DFT results

When the recoil ejection of Br from the surface of a-HfO2 with OH at 6.7 per nm², then bromine-substituted (Br for OH, 3.3 per nm²) (Br knocked outward at 0° to the surface normal, starting 2.00 Å below the highest atom, 2 Br-Hf bonds to the substrate, 1.19 nm² supercell at 0 K) is calculated with PBEsol on r²SCAN geometries (remark: not checked against measurements; a learned potential made the glass), the energy to remove a neutral Br atom to infinity without relaxation is 5.27 eV. When the recoil ejection of WO from the surface of W(110) with 0.5 ML O in threefold hollows, (2×1) (kick along the outward normal to the group WO as a whole with ligands that it shared with its neighbours, which has 10 W-W and 2 O-W bonds to the surface and whose W lies 1.20 Å below the highest atom, 1.13 nm² cell at 0 K) is calculated with RPBE on r²SCAN geometries (remark: the same calculation in r2SCAN missed its lab check on differences between elements' cohesive energies), the unrelaxed binding energy of WO (cost of removal as a neutral unit, all atoms fixed) is 10.49 eV. We ran r²SCAN on the recoil ejection of Sr from the surface of bare tetragonal SrTiO3(001), SrO-ended (Sr knocked outward at 0° to the surface normal, starting 0.19 Å below the highest atom, 8 Sr-O bonds to the substrate, 1.21 nm² supercell at 0 K) (remark: not checked against measurements) and found that its energy to remove a neutral Sr atom to infinity without relaxation is 11.04 eV. When the recoil ejection of F from the surface of fluorinated α-Al2O3(0001), with 15.3 bridging F per nm², then modified (O replaced by 2 F: 0.7 per nm²) (kick along the outward normal to the F atom, which has 1 F-Al bond to the surface and is outermost, 1.37 nm² cell at 0 K) is calculated with PBEsol on r²SCAN geometries (remark: not checked against measurements), the energy to remove a neutral F atom to infinity without relaxation is 7.29 eV. We ran r²SCAN on the recoil ejection of Si from the surface of reconstructed, unterminated β-Si3N4(0001) slab (Si knocked outward at 0° to the surface normal, starting 0.66 Å below the highest atom, 3 Si-N bonds to the substrate, 1.50 nm² supercell at 0 K) (remark: not checked against measurements) and found that its energy to remove a neutral Si atom to infinity without relaxation is 13.12 eV. We ran HSE06 on r²SCAN geometries on the recoil ejection of H from the surface of H-passivated Si(100)-2×1 (one H on every dimer atom) after an uptake of 3.4 HF/nm² (T = 0 K, cell area A = 1.18 nm², outward recoil ⊥ surface, H bound to 1 surface Si, height −1.92 Å relative to the topmost atom) (remark: the same calculation in r2SCAN missed its lab check on differences between elements' cohesive energies) and found that its energy to remove a neutral H atom to infinity without relaxation is 3.49 eV. When the recoil ejection of Br from the surface of initially clean Cu(110) with 2.8 Br atoms added per nm² (outermost Br atom with 2 Br-Cu bonds to the surface, recoil along the outward surface normal, 0.72 nm² cell, 0 K) is calculated with PBEsol on r²SCAN geometries (remark: the same calculation in r2SCAN missed its lab check on differences between elements' cohesive energies), the energy to remove a neutral Br atom to infinity without relaxation is 3.54 eV. When the recoil ejection of Cl from the surface of initially bare cubic TaN(100), then modified (N replaced by 3 Cl: 2.6 per nm²) (outermost Cl coordinated to 1 Ta of the surface, kicked straight out along the normal, lateral cell area 0.77 nm², 0 K) is calculated with r²SCAN+rVV10 on r²SCAN geometries (remark: not checked against measurements; may be of another electronic state than r2SCAN's; r2SCAN probably overstates the slab's magnetism), the energy to remove a neutral Cl atom to infinity without relaxation is 4.66 eV. When the recoil ejection of Cl from the surface of initially clean Al(110) with 6.7 Cl atoms added per nm² (outermost Cl coordinated to 1 Al of the surface, kicked straight out along the normal, lateral cell area 0.90 nm², 0 K) is calculated with r²SCAN (remark: this method missed its lab check on differences between elements' cohesive energies), the energy to remove a neutral Cl atom to infinity without relaxation is 3.71 eV. We ran PBEsol on r²SCAN geometries on the recoil ejection of Zr from the surface of monoclinic ZrO2(001), bare and reconstructed (Zr knocked outward at 0° to the surface normal, starting 0.92 Å below the highest atom, 5 Zr-O bonds to the substrate, 1.07 nm² supercell at 0 K) (remark: not checked against measurements; the free atom's calculated spin isn't the real one's) and found that its energy to remove a neutral Zr atom to infinity without relaxation is 22.93 eV. When the recoil ejection of OH from the surface of Si0.5Ge0.5 (100) (2×1) dimer-reconstructed surface, one H per dimer atom, with 13.1 extra O/nm² (outward momentum normal to the surface imparted to the entire OH moiety, attached via 1 O–Si bond with its O lying 0.26 Å beneath the topmost atom, 1.22 nm² simulation cell, 0 K) is calculated with RPBE on r²SCAN geometries (remark: not checked against measurements), the unrelaxed binding energy of OH (cost of removal as a neutral unit, all atoms fixed) is 5.49 eV. We ran r²SCAN+rVV10 on r²SCAN geometries on the recoil ejection of O from the surface of initially bare Ru(10-10), then modified (added O: 6.5 per nm²) (kick along the outward normal to the O atom, which has 3 O-Ru bonds to the surface and is outermost, 0.92 nm² cell at 0 K) (remark: the same calculation in r2SCAN missed its lab check on differences between elements' cohesive energies) and found that its energy to remove a neutral O atom to infinity without relaxation is 5.62 eV.